Within WC, the Cr_Mo defect (site 1 of 4) in Mo4TaCN4 in #156 (25% Cr substitution) is found to have a DOS near EF (about ±0.4 eV) of 0.504 states/eV per atom.